{"formula": "Sr2BiInO6", "sg": "P2_1/c", "case": "(001) surface, against: water", "xc": "band alignment in G0W0 (on r2SCAN's bands)", "remark": "from the mean of two faces 1.6 eV apart; about 1.5 eV less on a face of like energy", "margin for making hydrogen at pH 7 by G0W0 [eV]": 0.09, "limiting margin for splitting neutral water by G0W0 at the most stable face [eV]": 0.09}
{"formula": "Cs2HfI4Br2", "sg": "C2/m", "case": "(11-1) surface, against: water", "xc": "band alignment in G0W0 (on r2SCAN's bands)", "remark": "about 0.4 eV less on a face of like energy", "margin for making hydrogen at pH 7 by G0W0 [eV]": 1.12, "limiting margin for splitting neutral water by G0W0 at the most stable face [eV]": 1.12}
{"formula": "LiLa3GeS7", "sg": "P6_3", "case": "(10-10) surface, against: water", "xc": "band alignment in G0W0 (on r2SCAN's bands)", "remark": "about 1.0 eV more on a face of like energy", "margin for making hydrogen at pH 7 by G0W0 [eV]": 0.55}
{"formula": "NaMg2AlTe4", "sg": "I-42m", "case": "(101) surface, against: water", "xc": "band alignment in G0W0 (on r2SCAN's bands)", "remark": "about 0.3 eV less on a face of like energy", "margin for making hydrogen at pH 7 by G0W0 [eV]": 1.08, "limiting margin for splitting neutral water by G0W0 at the most stable face [eV]": 1.08}
{"formula": "RbAlTe2", "sg": "I4/mcm", "case": "(110) surface, against: water", "xc": "band alignment in G0W0 (on r2SCAN's bands)", "margin for making hydrogen at pH 7 by G0W0 [eV]": 3.08, "margin for making oxygen at pH 7 by G0W0 [eV]": -0.90, "limiting margin for splitting neutral water by G0W0 [eV]": -0.90}
{"formula": "MgGaAlO4", "sg": "Imma", "case": "(110) surface, against: water", "xc": "band alignment in G0W0 (on r2SCAN's bands)", "margin for making hydrogen at pH 7 by G0W0 [eV]": 2.20, "margin for making oxygen at pH 7 by G0W0 [eV]": 3.14, "limiting margin for splitting neutral water by G0W0 [eV]": 2.20}
{"formula": "KNa3Ga4Te8", "sg": "P2_1", "case": "(11-1) surface, against: water", "xc": "band alignment in G0W0 (on r2SCAN's bands)", "remark": "from the mean of two faces 1.2 eV apart; about 0.3 eV less on a face of like energy", "margin for making hydrogen at pH 7 by G0W0 [eV]": 0.65, "limiting margin for splitting neutral water by G0W0 [eV]": 0.65}